Simulation summary

Hg₂PbRb₃F₉ (P3̄m1, #164) by r2SCAN → VB1–VB2 splitting 1.54 eV
CsPbPSe4 (Pnma) by r²SCAN+rVV10 → VB1–VB2 splitting 0.00 eV
Bi₂HgNa₄ (R3̄m, #166) by r²SCAN+rVV10 → VB1–VB2 splitting 0.00 eV
C14H17N5O (P-1) by r²SCAN+rVV10 → VB1–VB2 splitting 0.16 eV
AgFrH₂ (Fd3̄m, #227) by r2SCAN → VB1–VB2 splitting 0.00 eV
Ga(IO3)3 (P63) by r2SCAN → VB1–VB2 splitting 0.00 eV
Ho₂CeCs₂Se₆ (C2/m, #12) by r²SCAN+rVV10 → VB1–VB2 splitting 0.01 eV
AlCdCsCl₆ (P312, #149) by r²SCAN+rVV10 → VB1–VB2 splitting 0.00 eV
VPbCsO₄ (P2₁/m, #11) by r2SCAN → VB1–VB2 splitting 0.00 eV
La₂O₂Se (P6₃/mmc, #194) by r2SCAN → VB1–VB2 splitting 0.00 eV
Sm₃TbP₄O₁₆ (Cm, #8) by r2SCAN → VB1–VB2 splitting 0.02 eV
Na2ICl (R-3m) by r²SCAN+rVV10 → VB1–VB2 splitting 0.00 eV
ZrCuRbSe₃ (P2₁/m, #11) by r²SCAN+rVV10 → VB1–VB2 splitting 0.27 eV
VCeNaO₅ (C2/c, #15) by r2SCAN → VB1–VB2 splitting 0.38 eV
Ba₂InO₇H₇ (C2/c, #15) by r2SCAN → VB1–VB2 splitting 0.00 eV
BaAs2O6 (P-31m) by r2SCAN → VB1–VB2 splitting 0.07 eV
Ta₂La₃N₅S₂ (I4/mmm, #139) by r2SCAN → VB1–VB2 splitting 0.00 eV
NaCa3SbO6 (R-3c) by r2SCAN → VB1–VB2 splitting 0.00 eV
Hf₂LaF₁₁ (Ibam, #72) by r2SCAN → VB1–VB2 splitting 0.00 eV
SrCaS2 (P63/mmc) by r²SCAN+rVV10 → VB1–VB2 splitting 0.25 eV
GaMg₂SbO₆ (R3, #146) by r2SCAN → VB1–VB2 splitting 0.03 eV
AuCsH₄ (C2/c, #15) by r2SCAN → VB1–VB2 splitting 0.17 eV
Rb₂Se₅ (P2₁2₁2₁, #19) by r²SCAN+rVV10 → VB1–VB2 splitting 0.00 eV
HfInCuS₃ (P2₁/m, #11) by r2SCAN → VB1–VB2 splitting 0.15 eV